Computed values

formula; symmetry; functional; volume [Å3/atom]
ScInN2; R-3m; DFT (PBEsol); 11.8